Computed values

Ba₆ZnIn₂ in P4₂/mnm, #136 was studied in DFT-r2SCAN, where its net magnetic moment equals 0.0 μB per atom.